{"compound": "TaSi₂", "space_group": "P6₂22, #180", "system": "0.2 at.% excess Si", "method": "PBEsol + transition-state theory with r2SCAN vibrations", "remark": "the same calculation in r2SCAN missed its lab check on diffusion in compounds; a lower path may exist", "Arrhenius activation energy at 300 °C of the net-transport (not tracer) diffusivity of Si (in the basal plane) [eV]": 3.64, "log10 of the net-transport (not tracer) diffusivity of Si in cm²/s at 100 °C (in the basal plane)": -49.7, "log10 of the net-transport (not tracer) diffusivity of Si in cm²/s at 300 °C (in the basal plane)": -32.5, "log10 of the net-transport (not tracer) diffusivity of Si in cm²/s at 400 °C (in the basal plane)": -27.8}
{"compound": "tin cluster containing 3 atoms, supported on cobalt(0001)", "system": "lowest flat-lying form", "method": "RPBE", "shortest Sn-Sn distance within the cluster [Å]": 3.19, "shortest distance to a surface Co atom [Å]": 2.57, "net Bader charge on the cluster [e]": 0.63, "net Hirshfeld spin moment on the cluster [μB]": 0.6, "adhesion energy against the free cluster frozen in this shape (positive if bound) [eV]": 5.98}
{"compound": "HfO₂", "space_group": "Pca2₁, #29", "system": "point defect S_O, on the 4a site with 3 Hf + 1 O neighbours at a mean 2.21 Å", "method": "r2SCAN with HSE06 band edges", "remark": "an unsure finite-size correction; the host's gap may be too narrow", "transition level above valence band (+4/+2) [eV]": 1.20, "transition level below conduction band (+4/+2) [eV]": 4.88}
{"compound": "gaseous SiF2(NH3)", "system": "name: amminedifluorosilicon", "method": "B2GP-PLYP-D3(BJ)//ωB97X-D3(BJ)", "remark": "not checked against measurements", "vertical ionization energy [eV]": 8.72, "adiabatic ionization energy [eV]": 7.90}
{"compound": "amorphous GaZnO_x (Ga/Zn = 2/1)", "system": "O atom (neighbours Ga at 1.85 Å (which has 4 O), Ga at 1.85 Å (4 O), Ga at 1.95 Å (4 O); 2.75 Å from the defect) at an O vacancy (charge +1; the missing O was bonded to 3 Ga; nearest metals Ga at 1.8 Å, Ga at 1.9 Å, Ga at 2.7 Å, Ga at 3.4 Å and Zn at 3.4 Å)", "method": "DFT-r2SCAN", "remark": "a learned potential made the glass; this form is never the stable one in HSE06", "net s spin on the atom (in its PAW sphere) [electrons]": 0.008, "net p spin on the atom (in its PAW sphere) [electrons]": 0.039}
{"compound": "titanium substituted on the hafnium site at the 180° domain wall on (100) in ferroelectric Pca2_1 HfO₂", "system": "with the tetragonal pattern kept and the polar layers in register, charge 0, defect at (0, 0, 0) of the non-polar parent's cell, one defect per 51 Å² of wall, wall moving with oxygen staying in its cation tetrahedron", "method": "r2SCAN+rVV10", "remark": "not checked against measurements; depends on the cell's width", "barrier for the same area of wall without the defect [eV]": 0.308}
{"compound": "IrF₃⁻ + H dissociation channel of electron attachment to an isolated IrHF₃ molecule", "method": "r2SCAN-D4//ωB97X-D3(BJ)", "remark": "not checked against measurements; a ground state's spin is unsure", "thermochemical threshold energy at 0 K [eV]": -0.23}
{"compound": "surface-bound CH on the Si-terminated (112) plane of tetragonal-phase MoSi₂", "system": "1.24 nm² cell", "method": "r2SCAN+rVV10//rev-vdW-DF2", "remark": "not checked against measurements; the surface itself rearranges; at best metastable in rev-vdW-DF2", "mean formation energy per adsorbate (11.3 per nm², against CH4(g) and H2(g)) [eV]": 1.54}
{"compound": "amorphous Si₃N₄ surface bearing 4.3 fluorine atoms and 4.3 NH groups per square nanometer", "system": "etch step (*N)2SiF2 + CHF3(g) → (*N)SiF3 + *N(CHF2) (CHF3 breaking the Si-N back bond; once the site has reacted with 1 HF), at the Si that starts bonded to F at 1.58, F at 1.58, N at 1.72 and N at 1.74 Å, whose 1.72 Å bond breaks, 1.16 nm² cell", "method": "RPBE//r2SCAN+rVV10", "remark": "not checked against measurements; its edge-sharing tetrahedra may be unusually reactive; one patch of a glass that a learned potential made; one site of one small amorphous model; the surface is metastable, as it has a lower form", "reaction energy (from the separated reactants to the product) [eV]": 0.02}
{"compound": "substitutional Al at the Si site 3.3 Å below the Ni/Si-terminated NiSi(010) surface", "system": "axes b < a < c", "method": "BEEF-vdW on rescaled rev-vdW-DF2 geometries", "remark": "the same calculation in rev-vdW-DF2 missed its lab check on pure metals; run without spin, though it may be magnetic", "substitution energy (Al taken from solid Al, Si returned to solid Si) [eV]": -0.13, "segregation energy (from the like site 5.0 Å deep, negative if this site is favored) [eV]": -0.07}
{"compound": "cristobalite-like GeSe₂", "space_group": "I4̄2d, #122", "system": "point defect Pᵢ", "method": "r2SCAN+rVV10", "distance from the P atom to its nearest neighbour, Se (charge +1) [Å]": 2.20, "distance from the P atom to its nearest neighbour, Se (charge 0) [Å]": 2.15, "distance from the P atom to its nearest neighbour, Se (charge -1) [Å]": 2.21}
{"compound": "the reaction CCC* → C2* + C* on Ir(111)", "method": "r2SCAN+rVV10//rev-vdW-DF2", "remark": "not checked against measurements", "reaction energy (each species adsorbed separately) [eV]": -0.59}
{"compound": "amorphous InZnO_x (In/Zn = 1/3)", "system": "O atom (of those within 4 Å) whose 1s level changes most at interstitial H (charge -1)", "method": "LAK ΔSCF on r2SCAN geometries", "remark": "not checked against measurements; a learned potential made the glass; some sites include a lasting rearrangement of the glass; most sites probably have a lower form", "scatter (1σ) of the core-level O 1s binding-energy shift (over 16 sites) [eV]": 0.40}
{"compound": "a-SiO₂ with Si-CH₃ species at an areal density of 4.1 nm⁻²", "system": "etch step (*O)2Si(CH3)2 + HF(g) → (*O)SiF(CH3)2 + *OH (HF breaking the Si-O back bond), at the Si that starts bonded to O at 1.64, O at 1.65, C at 1.84 and C at 1.85 Å, whose 1.65 Å bond breaks, 1.45 nm² cell", "method": "HSE06-D3(BJ)//r2SCAN+rVV10 with a CCSD(T) cluster correction", "remark": "not checked against measurements; one patch of a glass that a learned potential made; one site of one small amorphous model", "adsorption energy before reaction (negative if bound) [eV]": -0.37}
{"compound": "NH₃-mediated Ti–O bond hydrolysis in Ti(OH)₃–OTi(OH)₃ (TiO₂ cluster model) in water", "system": "3 further explicit waters, etchant at 1 mol/L, hydrolysis", "method": "PBE0-D3(BJ)/SMD//B3LYP-D4", "remark": "this method missed its lab check; includes the metal's uptake of water; the metal may hold too few waters; forms with a further bridge, which can be much lower, were left out", "Gibbs energy of the reactant complex relative to the separated reactants (25 °C) [kJ/mol]": -17.1, "Gibbs energy of the transition state relative to the separated reactants (Ti-O breaks, 25 °C) [kJ/mol]": 27.9, "Gibbs energy of the product complex relative to the separated reactants (25 °C) [kJ/mol]": 4.1}
{"compound": "gas-phase reaction RuCp2 + Si(NH2)4 → Ru(NH2)Cp + Si(NH2)3(cyclo[CHCHCHCHCH])", "system": "second reactant: a molecular model of an amino group; surface modeled: silicon nitride", "method": "ωB97X-D3(BJ)", "reaction entropy at 298 K and 1 bar [J/(mol K)]": 75.6, "zero-point contribution to the reaction enthalpy [kJ/mol]": -9.4}